First-principles data

Task: estimate the HSE06 at r²SCAN's lattice result for a S–Si defect pair (S_O–Si_Hf) in monoclinic hafnium dioxide in #14 (defect charge 0, O site with CN = 4, C1 point symmetry).
Answer: ⟨d(Si–O)⟩ over 2 O neighbors of the defect Si 1.679 Å